Within rMS-RPBEl, Ta2W5 in R-3m is found to have a D(E) averaged from about 0.2 eV below to about 0.2 eV above EF of 0.371 states/eV per atom.

Within LAK, CsRbTe in P4/nmm is found to have a calculated maximum gap around the Fermi energy of 2.030 eV and a calculated HOMO-LUMO gap of 2.030 eV.